{"formula": "orthorhombic Sc₂As", "sg": "Ccce, #68", "xc": "r2SCAN meta-GGA", "cell volume per atom [Å³ per atom]": 20.9}
{"formula": "cubic La₃In₂Ga₃O₁₂", "sg": "Ia3̄d, #230", "xc": "r2SCAN meta-GGA", "bulk modulus K [GPa]": 149}